Relaxed structures from a DFT study of interstitial W in B4C (Cm)

They can include metastable forms and reference structures, such as a clean host or a free molecule. Learned potentials proposed many of the starting structures, and made any amorphous part.

A periodic cell (B96C24W), relaxed in r2SCAN with forces of up to 0.71 eV/Å left:
121
Lattice="-4.8622 0 8.8409 -8.7521 -5.594 -0.0004 8.7521 -5.594 0.0004" pbc="T T T"
B -4.352 -8.369 0.006
B 0.011 -5.589 0.001
B -4.36 -2.803 0.003
B 0.907 -9.762 0.509
B -3.47 -6.959 0.522
B 0.883 -7.036 0.493
B 5.251 -6.945 0.513
B -3.484 -4.227 0.518
B 5.261 -4.237 0.503
B 0.901 -4.128 0.455
B 0.948 -1.462 0.466
B -1.972 -9.315 1.317
B -1.97 -7.515 1.321
B -6.331 -6.501 1.33
B 2.389 -6.492 1.321
B -6.337 -4.702 1.332
B 2.396 -4.689 1.302
B -1.982 -3.677 1.316
B -1.978 -1.883 1.32
B -0.54 -10.29 1.409
B -4.919 -7.481 1.423
B 3.815 -7.48 1.418
B -0.565 -6.503 1.409
B -0.56 -4.664 1.389
B -4.927 -3.706 1.432
B 3.821 -3.706 1.406
B -0.53 -0.92 1.395
B 0.952 -7.007 2.24
B 0.955 -4.161 2.217
B 5.338 -4.232 2.249
B 0.976 -1.43 2.238
B 0.976 -9.768 2.253
B -3.399 -6.976 2.252
B 5.335 -6.962 2.258
B -3.395 -4.228 2.254
B 1.815 -5.581 2.747
B -2.535 -8.413 2.76
B -6.908 -5.598 2.774
B -2.544 -2.791 2.771
B -4.338 -8.407 2.869
B -8.702 -5.604 2.876
B 0.024 -5.575 2.863
B -4.344 -2.779 2.885
C -3.231 -5.604 3.013
C 1.103 -8.376 3.06
C 5.466 -5.597 3.094
C 1.078 -2.807 3.064
B -0.24 -8.441 3.512
B 4.109 -5.59 3.523
B -0.265 -2.797 3.54
B -4.487 -5.565 3.777
C -1.564 -8.453 4.028
C 2.763 -5.578 4.024
C -5.963 -5.582 4.066
C -1.594 -2.793 4.062
C -5.098 -8.458 4.336
B -2.395 -5.69 4.343
B 1.923 -8.337 4.4
C -9.431 -5.603 4.371
C -0.706 -5.572 4.369
B 1.925 -2.836 4.389
C -5.105 -2.699 4.358
B -2.411 -0.012 4.408
B -1.533 -9.77 4.924
B -1.434 -7.097 4.882
B -5.963 -7.002 4.883
B 2.797 -6.903 4.906
B 2.822 -4.252 4.903
B -5.978 -4.176 4.897
B -1.516 -4.157 4.936
B -1.534 -1.44 4.932
B -4.4 -7.709 5.69
B -8.779 -6.497 5.738
B -0.023 -6.499 5.748
B -8.78 -4.694 5.742
B -0.005 -4.716 5.728
B -2.965 -10.296 5.846
B -4.42 -9.389 5.766
B -7.376 -7.513 5.826
B 1.372 -7.433 5.831
B -2.837 -6.834 5.762
W -4.339 -5.541 5.829
B -7.386 -3.663 5.829
B 1.392 -3.742 5.826
B -4.406 -3.398 5.754
B -4.473 -1.739 5.788
B -2.978 -0.885 5.863
B -2.894 -4.144 6.13
B -1.457 -9.768 6.68
B -1.401 -7.066 6.662
B -10.195 -7.021 6.687
B -5.881 -7.043 6.681
B 2.828 -6.9 6.691
B 2.874 -4.25 6.685
B -5.906 -4.12 6.718
B -1.318 -4.077 6.696
B -4.999 -8.457 7.21
B -9.336 -5.593 7.197
B -0.622 -5.596 7.181
B -6.793 -8.424 7.314
B -11.12 -5.594 7.321
B -2.447 -5.603 7.269
B -6.814 -2.736 7.323
B -5.054 -2.684 7.255
C -1.314 -8.404 7.519
C -5.726 -5.584 7.504
C 3.005 -5.572 7.549
B -2.689 -2.979 7.537
C -1.228 -2.754 7.529
B -7.083 -5.592 7.949
B -2.669 -8.405 7.975
B 1.657 -5.585 8.001
C -3.957 -2.787 8.397
C -4.017 -8.402 8.469
C -8.393 -5.592 8.499
C 0.31 -5.598 8.481
C -7.488 -8.406 8.805
B -13.575 -5.602 8.825
C -11.846 -5.6 8.799
C -3.115 -5.603 8.793
C -7.512 -2.772 8.805

A periodic cell (B252C63W, charge -2), relaxed in r2SCAN with forces of up to 0.53 eV/Å left:
316
Lattice="1.4589 0 13.2618 -10.6971 -8.391 -4.4211 10.6971 -8.391 4.4211" pbc="T T T"
B -8.319 -9.297 -3.079
B -8.321 -7.499 -3.08
B -5.374 -9.765 -2.147
B -5.386 -7.029 -2.132
B -4.499 -11.186 -1.629
B -8.891 -8.398 -1.638
B -4.515 -5.606 -1.623
B -6.295 -11.185 -1.52
B -6.309 -5.607 -1.507
C -5.254 -8.402 -1.309
B -2.22 -5.6 -0.86
B -2.22 -11.192 -0.843
B -6.6 -8.39 -0.841
C -3.557 -5.611 -0.351
C -3.556 -11.185 -0.333
C -7.944 -8.396 -0.349
C -2.625 -2.778 -0.104
C -2.643 -13.98 -0.015
B -0.025 -11.183 0.017
B -4.386 -8.395 0.011
C -2.654 -8.389 -0.01
B 0.868 -15.341 0.518
B 0.852 -12.619 0.533
B -3.504 -12.547 0.533
B -7.895 -9.754 0.516
B -3.513 -9.827 0.535
B 0.851 -9.748 0.541
B -7.901 -7.037 0.517
B -3.523 -6.953 0.538
B 0.865 -7.03 0.519
B -3.5 -4.225 0.459
B 0.874 -4.155 0.507
B 0.878 -1.437 0.508
B -1.959 -1.882 1.248
B -6.384 -10.287 1.337
B -6.391 -6.503 1.342
B 2.376 -6.484 1.333
B 2.379 -4.686 1.336
B -1.972 -3.686 1.266
B -0.58 -15.877 1.423
B -2.02 -14.904 1.365
B -2.005 -13.096 1.357
B -0.589 -12.096 1.445
B 2.367 -12.09 1.351
B -0.592 -10.274 1.449
B 2.37 -10.279 1.354
B -4.961 -9.303 1.437
B -2.012 -9.282 1.359
B -4.972 -7.489 1.438
B -2.02 -7.477 1.363
B -0.58 -6.497 1.425
B -0.566 -4.681 1.405
B -0.559 -0.907 1.4
B -3.377 -4.263 2.142
B 0.935 -15.363 2.265
B -3.44 -12.567 2.281
B 0.931 -12.609 2.279
B 5.305 -12.575 2.272
B -7.825 -9.772 2.265
B -3.447 -9.81 2.283
B 0.93 -9.764 2.284
B 5.307 -9.778 2.278
B -7.838 -7.03 2.258
B -3.491 -6.951 2.3
B 0.942 -7.013 2.262
B 5.313 -6.946 2.272
B 0.938 -4.169 2.259
B 5.324 -4.215 2.275
B 0.934 -1.428 2.262
B -2.533 -2.749 2.68
B -2.579 -14.002 2.798
B 1.813 -11.188 2.797
B -2.582 -8.382 2.801
B 6.188 -8.36 2.781
B 1.817 -5.588 2.777
B 0.01 -11.188 2.911
B -4.38 -8.389 2.913
B 4.39 -8.365 2.907
B 0.026 -5.596 2.888
C 5.439 -11.177 3.049
C 1.056 -13.989 3.094
C -3.309 -11.189 3.108
C -7.697 -8.404 3.098
C 1.058 -8.383 3.1
C -3.37 -5.574 3.079
C 5.451 -5.579 3.105
C 1.052 -2.799 3.094
B 8.494 -8.364 3.534
B -0.286 -13.991 3.577
B -4.655 -11.192 3.572
B 4.111 -11.188 3.564
B -9.039 -8.396 3.571
B -0.283 -8.384 3.584
B 4.106 -5.598 3.573
B -0.291 -2.795 3.589
B -4.783 -5.333 3.8
C 7.159 -8.342 4.036
C -1.622 -13.985 4.083
C -5.995 -11.189 4.071
C 2.774 -11.191 4.08
C -1.624 -8.402 4.087
C -6.152 -5.74 4.114
C 2.763 -5.593 4.069
C -1.626 -2.761 4.078
B 6.335 -11.179 4.333
B -2.382 -5.654 4.346
B 1.927 -13.991 4.415
C 3.66 -13.998 4.396
B -2.439 -11.192 4.428
C -0.707 -11.193 4.401
B -6.83 -8.433 4.43
C -5.088 -8.414 4.408
B 1.94 -8.389 4.415
C 3.665 -8.371 4.389
C -0.684 -5.611 4.375
B 6.321 -5.585 4.426
W -3.711 -3.753 4.368
B 1.933 -2.8 4.41
C 3.67 -2.795 4.385
B 7.244 -9.728 4.835
B -1.568 -12.63 4.949
B 2.811 -12.556 4.944
B -5.942 -9.846 4.948
B 2.822 -9.824 4.938
B -5.978 -7.018 4.949
B 2.808 -6.951 4.939
B 2.82 -4.231 4.93
B -1.563 -9.76 4.95
B -1.575 -7.051 4.958
B 7.183 -7.025 4.955
B -1.552 -4.17 4.977
B 5.773 -10.223 5.695
B 4.335 -9.261 5.73
B -0.073 -15.891 5.752
B 1.348 -14.902 5.839
B 1.362 -13.08 5.845
B 4.326 -13.091 5.759
B -0.055 -12.094 5.761
B 5.752 -12.073 5.755
B -0.048 -10.295 5.762
B -4.433 -9.304 5.769
B 1.379 -9.307 5.846
B -4.437 -7.5 5.77
B 1.375 -7.495 5.842
B 4.321 -7.474 5.761
B -0.028 -6.52 5.753
B -0.006 -4.732 5.761
B 1.382 -3.719 5.838
B 4.323 -3.692 5.755
B 1.357 -1.896 5.843
B -0.073 -0.91 5.766
B -3.007 -12.097 5.861
B -3.004 -10.285 5.863
B -7.393 -9.335 5.856
B -7.395 -7.529 5.873
B -2.986 -6.527 5.886
B 5.738 -6.494 5.854
B 5.746 -4.678 5.854
B -2.933 -4.699 6.163
B 7.344 -9.694 6.547
B -1.486 -12.616 6.697
B 2.887 -12.568 6.692
B -5.869 -9.83 6.698
B -1.479 -9.78 6.699
B 2.903 -9.811 6.686
B -1.452 -7.057 6.701
B 7.208 -7.051 6.732
B -5.875 -6.994 6.7
B 2.885 -6.966 6.686
B -1.348 -4.196 6.718
B 2.889 -4.219 6.679
B 6.283 -10.985 7.093
B 3.726 -14.02 7.217
B -0.601 -11.197 7.212
B -4.995 -8.405 7.215
B 3.77 -8.372 7.219
B -0.544 -5.636 7.21
B 3.752 -2.798 7.203
B 1.944 -13.991 7.303
B -2.401 -11.194 7.33
B -6.79 -8.413 7.329
B 1.97 -8.395 7.317
B 10.704 -8.396 7.313
B 6.325 -5.6 7.33
B 1.948 -2.805 7.308
B -2.328 -5.666 7.389
C -1.357 -13.99 7.519
C -5.728 -11.191 7.533
C 3.047 -11.186 7.517
C -1.337 -8.421 7.532
C 7.274 -8.437 7.516
C 3.021 -5.586 7.505
C -1.51 -2.837 7.507
C -5.736 -5.641 7.556
B 1.711 -11.179 8.006
B -2.692 -8.389 7.976
B 1.688 -5.601 7.997
B 5.928 -8.92 8.107
C 0.359 -11.19 8.496
C 5.659 -10.503 8.537
C -4.029 -8.395 8.497
C 4.637 -8.288 8.547
C 0.362 -5.612 8.521
B -0.482 -13.983 8.838
C 1.249 -13.993 8.806
B -4.857 -11.187 8.846
C -3.125 -11.188 8.821
B 4.015 -11.163 8.795
B -9.232 -8.388 8.824
C -7.503 -8.395 8.814
C 1.25 -8.397 8.823
B 8.192 -8.396 8.817
C 9.964 -8.389 8.802
C -3.105 -5.616 8.849
B 3.872 -5.565 8.844
C 5.61 -5.576 8.82
B -0.616 -2.798 8.815
C 1.192 -2.804 8.782
B -0.48 -8.406 8.853
B -4.86 -5.614 8.86
B 0.354 -4.224 9.343
B 0.351 -1.379 9.334
B 0.382 -15.423 9.36
B 4.787 -12.775 9.352
B -3.984 -12.622 9.366
B 0.407 -12.55 9.36
B -3.982 -9.751 9.365
B 0.394 -9.835 9.375
B 9.12 -9.79 9.367
B 4.589 -9.604 9.401
B -3.987 -7.042 9.377
B 0.389 -6.968 9.374
B 4.748 -6.976 9.35
B 9.11 -6.965 9.353
B -4.013 -4.155 9.392
B 4.75 -4.146 9.364
B 1.9 -14.899 10.181
B 1.935 -13.093 10.161
B -2.473 -12.087 10.188
B 3.417 -12.132 10.225
B -2.477 -10.288 10.188
B 6.322 -10.318 10.188
B 1.893 -9.301 10.206
B 1.898 -7.495 10.193
B -2.487 -6.509 10.207
B 6.256 -6.475 10.181
B -2.494 -4.708 10.198
B 6.258 -4.68 10.186
B 1.869 -3.691 10.162
B 1.87 -1.909 10.157
B -1.057 -14.886 10.271
B -1.044 -13.072 10.272
B -5.43 -10.277 10.274
B 3.3 -10.298 10.311
B -1.054 -9.306 10.284
B 7.679 -9.263 10.305
B -1.06 -7.493 10.283
B 7.673 -7.467 10.27
B -5.437 -6.52 10.286
B 3.309 -6.477 10.279
B 3.299 -4.664 10.271
B -1.084 -3.711 10.264
B -1.086 -1.881 10.26
B 6.477 -12.043 10.772
B 0.463 -15.405 11.107
B 0.481 -12.562 11.107
B 0.455 -9.815 11.127
B 4.824 -9.755 11.139
B 9.177 -9.84 11.122
B 0.456 -6.973 11.118
B 4.824 -6.994 11.11
B 9.198 -6.974 11.107
B 0.447 -4.218 11.09
B 4.822 -4.159 11.113
B 0.45 -1.375 11.082
B 4.832 -12.61 11.197
B 1.347 -13.983 11.623
B 1.329 -8.392 11.641
B 10.067 -8.404 11.626
B 5.697 -5.578 11.628
B 1.32 -2.796 11.606
B -0.455 -13.982 11.745
B 8.278 -8.39 11.749
B 3.903 -5.58 11.74
B -0.463 -2.795 11.701
B 3.855 -11.174 11.765
B 5.604 -11.156 11.847
B -0.468 -8.391 11.757
C 0.582 -11.194 11.945
C 0.583 -5.589 11.93
C 4.954 -8.362 11.95
B 7.661 -11.451 12.09
B 3.624 -13.964 12.435
B 3.611 -8.397 12.413
B 7.993 -5.604 12.405
B 3.618 -2.798 12.397
C 2.276 -13.975 12.926
C 2.274 -8.396 12.931
C 11.017 -8.391 12.915
C 6.655 -5.582 12.914
C 2.275 -2.796 12.896
C 6.59 -11.141 13.075
C 7.557 -8.381 13.241
B 1.458 -5.593 13.248
C 3.189 -5.591 13.229
C 3.151 -11.176 13.25
B 5.825 -8.369 13.271
B 6.704 -9.8 13.826
B 6.7 -6.94 13.784
B 8.206 -9.265 14.608
B 8.207 -7.47 14.6
B 5.248 -13.1 14.704
B 5.251 -9.265 14.706
B 5.256 -7.458 14.698
B 5.267 -3.704 14.695
C 11.3 -8.396 16.341

A periodic cell (B96C24W, charge -2), relaxed in r2SCAN with forces of up to 0.65 eV/Å left:
121
Lattice="-4.8622 0 8.8409 -8.7521 -5.594 -0.0004 8.7521 -5.594 0.0004" pbc="T T T"
B -4.365 -8.382 0.01
B 4.117 -8.473 0.122
B 0.849 -9.771 0.542
B -3.486 -6.964 0.521
B 0.884 -7.024 0.524
B 5.161 -6.925 0.468
B 0.869 -4.157 0.522
B 5.249 -4.213 0.514
B 0.875 -1.426 0.548
B -3.724 -4.364 0.647
B -1.988 -9.296 1.347
B -1.972 -7.496 1.344
B 2.382 -4.683 1.346
B -2.066 -3.799 1.311
B -0.584 -10.287 1.439
B 3.771 -7.486 1.448
B -6.371 -6.498 1.375
B -0.563 -6.507 1.43
B 2.373 -6.474 1.352
B -6.423 -4.719 1.405
B -0.594 -4.708 1.416
B 3.815 -3.689 1.445
B -1.923 -1.913 1.388
B -4.931 -7.481 1.451
B -0.552 -0.897 1.508
B -5.057 -3.751 1.556
B 0.935 -7.012 2.245
B 0.92 -9.752 2.291
B -3.408 -6.989 2.287
B 5.304 -6.989 2.252
B -3.475 -4.273 2.296
B 0.927 -4.168 2.269
B 5.339 -4.217 2.27
B 0.952 -1.418 2.298
B -2.569 -2.826 2.74
B -2.472 -8.399 2.807
B -6.95 -5.597 2.822
B 1.804 -5.585 2.78
B -4.32 -8.402 2.917
B -8.738 -5.587 2.914
B 0.02 -5.611 2.897
B -4.363 -2.809 2.906
C 1.106 -8.338 3.002
C -3.301 -5.639 3.134
C 5.425 -5.609 3.077
C 1.07 -2.797 3.112
B 4.083 -5.588 3.533
B -0.289 -2.833 3.536
B -4.648 -5.595 3.589
B 0.018 -8.645 3.975
C -1.628 -2.839 4.048
C -1.513 -8.445 4.101
C -5.988 -5.593 4.096
C 2.756 -5.576 4.064
B 2.006 -8.362 4.27
B -6.806 -8.393 4.431
C -5.068 -8.4 4.399
C -9.515 -5.657 4.361
B -2.414 -5.635 4.428
C -0.692 -5.611 4.395
C -5.024 -2.787 4.378
B -2.477 -0.042 4.393
B -1.698 -9.772 4.928
B -1.521 -7.078 4.949
B 2.849 -6.952 4.898
B -1.57 -4.182 4.936
B -1.559 -1.473 4.899
B -5.922 -6.959 4.958
B -5.994 -4.222 4.959
B 2.805 -4.236 4.956
B -7.681 -3.628 5.362
B -8.919 -4.748 5.628
B -8.819 -6.537 5.75
B -4.358 -1.914 5.671
B -3.074 -10.352 5.83
B -4.458 -9.324 5.776
B -4.415 -7.52 5.764
B 1.401 -7.5 5.842
B -0.019 -6.469 5.78
B -3.013 -4.727 5.843
B -0.051 -4.687 5.762
B -4.455 -3.747 5.756
B -2.993 -0.955 5.8
B -7.367 -7.482 5.86
B -2.987 -6.531 5.851
B 1.37 -3.699 5.865
B -1.566 -9.832 6.65
B 3.093 -6.875 6.606
B -5.834 -6.969 6.708
B -1.483 -7.007 6.694
B -1.492 -4.188 6.686
B 2.863 -4.226 6.725
B -1.509 -1.47 6.662
B -5.829 -4.214 6.81
B -4.781 -2.752 7.143
B -4.982 -8.407 7.212
B -9.412 -5.672 7.198
B -0.589 -5.58 7.231
B -6.781 -8.388 7.333
B -11.195 -5.642 7.313
B -2.401 -5.603 7.323
B -6.39 -2.513 7.441
C -1.421 -8.431 7.457
C -5.657 -5.636 7.524
C 2.991 -5.579 7.507
W -8.074 -3.606 7.529
C -1.331 -2.817 7.506
B -2.703 -8.43 8.049
B -7.03 -5.291 7.966
B -2.643 -2.796 8.038
B 1.678 -6.044 8.138
C -4.048 -8.402 8.523
C -8.468 -5.644 8.485
C 0.303 -5.528 8.533
C -3.972 -2.779 8.534
C -7.086 -1.971 8.688
C -7.492 -8.385 8.824
C -11.895 -5.614 8.833
B -4.842 -5.613 8.835
C -3.116 -5.587 8.819
B 3.863 -5.605 8.838

A periodic cell (B96C24W, charge -3, net moment 1 μB), relaxed in r2SCAN with forces of up to 0.58 eV/Å left:
121
Lattice="-4.8622 0 8.8409 -8.7521 -5.594 -0.0004 8.7521 -5.594 0.0004" pbc="T T T"
B 4.372 -8.391 0.004
B 0.844 -9.728 0.501
B 0.849 -7.052 0.503
B 5.248 -6.957 0.52
B -3.455 -6.928 0.543
B 5.282 -4.259 0.55
B -3.5 -4.227 0.519
B 0.812 -4.159 0.49
B 0.81 -1.436 0.493
B -1.959 -9.266 1.319
B -1.956 -7.512 1.32
B 2.405 -4.924 1.346
B -2 -3.697 1.318
B -2.001 -1.894 1.314
B -0.588 -10.249 1.403
B 2.327 -6.607 1.37
B -0.586 -6.529 1.407
B -6.344 -6.261 1.35
B -0.601 -4.709 1.409
B -6.426 -4.581 1.368
B -0.605 -0.879 1.408
B 3.809 -7.495 1.451
B -4.942 -3.688 1.453
W 2.489 -2.791 1.462
B -4.806 -6.928 1.707
B 3.939 -4.269 1.715
B -3.253 -9.9 2.306
B 0.882 -9.725 2.269
B 0.886 -7.056 2.268
B -7.863 -6.962 2.286
B 5.342 -6.958 2.277
B -3.251 -6.878 2.305
B -3.406 -4.223 2.275
B 0.889 -4.228 2.287
B -2.551 -8.393 2.784
B 1.742 -5.676 2.833
B -7.01 -5.511 2.831
B -2.547 -2.794 2.774
B -4.429 -8.39 2.869
B -8.767 -5.565 2.903
B -0.016 -5.625 2.904
B -4.329 -2.794 2.899
C 1.052 -8.39 3.118
B -4.656 -5.829 3.078
C 5.565 -5.635 3.124
C -3.186 -5.544 3.118
B 4.093 -5.353 3.089
C 1.058 -2.799 3.146
B -0.294 -8.394 3.565
B -0.281 -2.802 3.587
C -5.911 -5.599 3.983
C 2.836 -5.591 3.988
C -1.62 -8.393 4.095
C -1.615 -2.795 4.086
B -6.793 -8.392 4.447
C -5.056 -8.387 4.411
C -9.457 -5.577 4.4
B -2.436 -5.568 4.445
C -0.706 -5.609 4.398
B -6.77 -2.797 4.397
C -5.046 -2.795 4.372
B -2.434 -0.029 4.446
B -1.562 -9.753 4.947
B -1.556 -7.029 4.945
B -5.917 -6.927 4.9
B 2.874 -6.924 4.883
B -5.87 -4.263 4.88
B 2.837 -4.26 4.902
B -1.545 -4.162 4.954
B -1.545 -1.431 4.956
B -8.79 -4.682 5.75
B -4.403 -3.7 5.747
B -4.404 -1.9 5.742
B -4.429 -9.294 5.765
B -7.374 -7.469 5.833
B -4.428 -7.489 5.761
B 1.408 -7.478 5.808
B -8.795 -6.476 5.754
B -0.035 -6.506 5.754
B -0.041 -4.712 5.752
B -7.343 -3.712 5.807
B 1.379 -3.716 5.838
B -3.002 -10.285 5.851
B -2.999 -6.499 5.852
B -2.99 -4.682 5.863
B -2.992 -0.91 5.866
B -1.482 -9.765 6.689
B -5.876 -6.962 6.672
B -1.478 -7.017 6.688
B 2.908 -6.967 6.652
B -5.845 -4.225 6.653
B -1.463 -4.162 6.682
B 2.88 -4.225 6.674
B -1.463 -1.429 6.681
B -5.019 -8.389 7.196
B -9.355 -5.587 7.202
B -0.601 -5.598 7.201
B -4.971 -2.798 7.172
B -6.825 -8.391 7.31
B -11.157 -5.584 7.319
B -2.404 -5.602 7.319
B -6.768 -2.799 7.279
C -1.294 -2.793 7.415
C -1.369 -8.391 7.526
C -5.739 -5.594 7.501
C 3.014 -5.597 7.499
B -2.724 -8.391 7.97
B -7.067 -5.604 8.034
B 1.689 -5.597 8.034
B -2.499 -2.791 8.283
C -4.034 -2.798 8.442
C -4.066 -8.389 8.471
C -8.413 -5.567 8.489
C 0.342 -5.616 8.489
C -7.593 -8.39 8.816
C -3.154 -5.662 8.794
B -4.877 -5.606 8.826
B 3.876 -5.582 8.826
C -11.902 -5.518 8.798
C -7.508 -2.795 8.787
B -0.574 -2.792 8.807

A periodic cell (B96C24W, charge +4, net moment 2 μB), relaxed in HSE06 with forces of up to 0.22 eV/Å left:
121
Lattice="-4.8622 0 8.8409 -8.7521 -5.594 -0.0004 8.7521 -5.594 0.0004" pbc="T T T"
B 0.865 -9.738 0.514
B -3.519 -6.963 0.509
B 0.868 -7.05 0.511
B 5.146 -6.917 0.498
B -3.598 -4.265 0.494
B 0.917 -4.202 0.501
B 5.236 -4.224 0.51
B 0.908 -1.403 0.513
B -2.166 -1.851 1.248
B -2.013 -9.285 1.329
B -2.013 -7.498 1.325
B -6.332 -6.455 1.313
B 2.358 -6.526 1.33
B -6.393 -4.669 1.33
B 2.421 -4.739 1.312
B -2.165 -3.733 1.251
B -0.58 -10.243 1.43
B -4.947 -7.483 1.427
B 3.755 -7.494 1.432
B -0.579 -6.538 1.43
B -0.564 -4.796 1.4
B -4.997 -3.692 1.433
B 3.806 -3.705 1.43
B -0.596 -0.786 1.393
W -0.527 -2.787 2.214
B 0.942 -9.745 2.271
B -7.634 -6.978 2.312
B -3.436 -6.971 2.256
B 0.941 -7.048 2.268
B 5.243 -6.951 2.274
B -3.507 -4.236 2.27
B 1.089 -4.234 2.297
B 5.317 -4.216 2.258
B -2.555 -8.389 2.777
B 1.844 -5.648 2.804
B -6.905 -5.547 2.806
B -2.624 -2.797 2.832
B -4.336 -8.389 2.902
B -8.73 -5.574 2.933
B 0.026 -5.633 2.927
B -4.408 -2.796 2.922
C 1.07 -8.396 3.099
C -3.306 -5.598 3.074
C 5.446 -5.588 3.08
C 1.207 -2.817 3.183
B -0.275 -8.396 3.59
B -4.641 -5.595 3.576
B 4.11 -5.587 3.578
C -1.622 -8.391 4.072
C -5.977 -5.577 4.093
C 2.771 -5.606 4.091
C -1.502 -2.794 4.115
B -6.67 -8.388 4.44
C -5.01 -8.387 4.416
B 1.935 -8.391 4.422
C -9.476 -5.583 4.393
B -2.458 -5.603 4.403
C -0.727 -5.613 4.384
B 6.295 -5.589 4.408
B 0.111 -2.874 4.447
C -5.096 -2.796 4.414
B -1.577 -9.749 4.932
B -1.576 -7.035 4.929
B 2.843 -4.261 4.949
B -1.609 -4.175 4.939
B -1.595 -1.415 4.942
B 2.811 -6.962 4.953
B -5.907 -6.922 4.95
B -5.943 -4.224 4.954
B -8.849 -6.488 5.724
B -0.057 -6.498 5.743
B -8.812 -4.689 5.749
B -0.107 -4.693 5.7
B -3.013 -10.282 5.848
B -4.428 -9.299 5.77
B -7.386 -7.484 5.819
B -4.425 -7.487 5.772
B 1.361 -7.477 5.84
B -3.011 -6.498 5.849
B -7.395 -3.702 5.844
B -4.447 -3.698 5.781
B 1.372 -3.68 5.818
B -4.443 -1.9 5.778
B -3.033 -4.689 5.85
B -3.029 -0.904 5.852
B -1.494 -9.765 6.678
B -5.87 -6.956 6.7
B -1.486 -7.011 6.672
B 2.87 -6.969 6.698
B -5.886 -4.215 6.698
B -1.521 -4.167 6.687
B 2.879 -4.23 6.699
B -1.518 -1.421 6.687
B -5.022 -8.391 7.216
B -9.375 -5.602 7.195
B -0.617 -5.575 7.189
B -5.016 -2.796 7.227
B -6.814 -8.388 7.325
B -11.164 -5.59 7.31
B -2.409 -5.597 7.306
B -6.824 -2.793 7.303
C -1.393 -8.384 7.489
C -5.749 -5.589 7.521
C 3.004 -5.594 7.519
C -1.386 -2.796 7.506
B -2.743 -8.393 7.949
B -7.102 -5.596 7.978
B 1.653 -5.592 7.982
B -2.728 -2.791 8.001
C -4.071 -8.394 8.492
C -8.445 -5.608 8.484
C 0.307 -5.576 8.483
C -4.075 -2.799 8.541
C -7.619 -2.796 8.746
B -4.854 -11.163 8.813
C -7.533 -8.39 8.803
B -0.549 -8.39 8.809
C -11.877 -5.577 8.803
B -4.85 -5.622 8.812
C -3.119 -5.618 8.798
B -0.51 -2.798 8.831

A periodic cell (B96C24W, charge +6), relaxed in HSE06 with forces of up to 0.13 eV/Å left:
121
Lattice="-4.8622 0 8.8409 -8.7521 -5.594 -0.0004 8.7521 -5.594 0.0004" pbc="T T T"
B 0.854 -9.756 0.514
B -3.509 -6.967 0.506
B 0.854 -7.028 0.513
B 5.151 -6.911 0.467
B -3.597 -4.277 0.468
B 0.918 -4.157 0.486
B 5.246 -4.224 0.508
B 0.921 -1.441 0.488
B -2.006 -9.296 1.334
B -2.005 -7.494 1.329
B -6.334 -6.483 1.313
B 2.347 -6.491 1.324
B -6.404 -4.7 1.323
B 2.416 -4.707 1.313
B -2.165 -3.705 1.267
B -2.165 -1.898 1.261
B -0.585 -10.27 1.434
B -4.939 -7.489 1.423
B 3.738 -7.478 1.404
B -0.588 -6.514 1.433
B -0.544 -4.727 1.421
B -5.014 -3.71 1.404
B 3.813 -3.701 1.427
B -0.547 -0.867 1.427
B 5.214 -6.926 2.245
B -3.537 -4.263 2.244
B 0.937 -9.748 2.266
B -7.695 -6.993 2.302
B -3.432 -6.973 2.254
B 0.934 -7.034 2.265
B 1.045 -4.2 2.3
B 5.321 -4.216 2.255
W -0.631 -2.795 2.501
B -2.545 -8.391 2.778
B -6.918 -5.563 2.809
B 1.832 -5.626 2.807
B -2.761 -2.799 2.778
B -4.321 -8.391 2.896
B -8.737 -5.557 2.935
B 0.018 -5.634 2.934
B -4.473 -2.8 2.898
C 1.058 -8.393 3.086
C -3.314 -5.597 3.071
C 5.439 -5.594 3.074
C 1.199 -2.798 3.216
B -0.283 -8.391 3.587
B -4.651 -5.6 3.567
B 4.101 -5.588 3.567
C -1.623 -8.39 4.081
C -5.986 -5.586 4.09
C 2.764 -5.601 4.086
C -1.73 -2.796 4.101
B -6.598 -8.394 4.418
C -4.972 -8.387 4.419
B 1.916 -8.391 4.414
C -9.487 -5.588 4.377
B -2.467 -5.607 4.399
C -0.738 -5.597 4.374
B 6.286 -5.584 4.4
C -5.122 -2.796 4.398
B 0.373 -2.793 4.778
B -1.579 -9.752 4.926
B -1.575 -7.028 4.925
B 2.797 -6.963 4.943
B -5.954 -4.224 4.942
B -1.643 -4.165 4.923
B -1.634 -1.429 4.926
B -5.862 -6.912 4.956
B 2.889 -4.278 4.955
B -8.876 -6.552 5.674
B -0.052 -6.477 5.73
B -8.805 -4.713 5.727
B -0.127 -4.639 5.668
B -4.397 -9.302 5.776
B -7.31 -7.488 5.848
B -4.393 -7.486 5.778
B 1.353 -7.473 5.835
B -7.4 -3.71 5.838
B -4.458 -3.696 5.761
B 1.44 -3.693 5.848
B -4.456 -1.901 5.758
B -3.001 -10.291 5.85
B -2.999 -6.491 5.854
B -3.047 -4.685 5.851
B -3.045 -0.908 5.852
B -1.477 -9.781 6.669
B -1.472 -7.001 6.667
B 2.865 -6.974 6.687
B -5.83 -6.948 6.714
B -5.888 -4.212 6.686
B -1.529 -4.154 6.684
B 2.92 -4.24 6.713
B -1.529 -1.438 6.686
B -4.985 -8.392 7.229
B -9.368 -5.634 7.184
B -0.613 -5.55 7.18
B -5.015 -2.796 7.208
B -11.166 -5.601 7.31
B -2.413 -5.587 7.309
B -6.818 -2.796 7.301
B -6.767 -8.391 7.357
C -1.379 -8.39 7.465
C -5.743 -5.577 7.519
C 3.012 -5.609 7.519
C -1.356 -2.797 7.498
B -2.71 -2.798 7.947
B -2.724 -8.388 7.957
B -7.098 -5.591 7.969
B 1.657 -5.597 7.968
C -4.052 -8.392 8.515
C -8.442 -5.622 8.47
C 0.314 -5.566 8.47
C -4.048 -2.798 8.492
C -7.516 -8.393 8.811
B -0.553 -8.393 8.794
C -11.882 -5.597 8.805
B -4.855 -5.59 8.812
C -3.13 -5.592 8.803
C -7.612 -2.795 8.752
B -0.495 -2.8 8.826
B -4.853 -0.007 8.811
